DD-PBE0 gives interstitial Cu at the Σ13 (510)[001] symmetric tilt grain boundary in diamond-cubic Si (charge +1, one solute atom per 1.51 nm²) (remark: not checked against measurements; no finite-size charge correction) a segregation energy at the most stable site, relative to an interstitial site in bulk Si (negative = favorable segregation) of -0.43 eV.